First-principles data

crystal & symmetry & method & remark & net magnetization [μB/atom] \\
\hline
RbLiY2O4 & P2/m & r2SCAN & - & 0.00 \\
hieratite (KSF) & - & r2SCAN & - & 0.00 \\
La2Pt2InSnGe2 & Amm2 & r2SCAN & - & 0.00 \\
rhombohedral LaAgO$_2$ & R-3m & r2SCAN & - & 0.00 \\
monoclinic Zn$_3$AsI$_3$ & Pm & r2SCAN & - & 0.00 \\
cubic LaPd & Fm-3m & r2SCAN & - & 0.00 \\
tetragonal Ni$_2$Cu$_3$Zn & P4mm & r2SCAN & the magnetic order is undecided & 0.00 \\
monoclinic Ba$_3$Te$_4$I$_2$ & C2/c & r2SCAN+rVV10 & - & 0.00 \\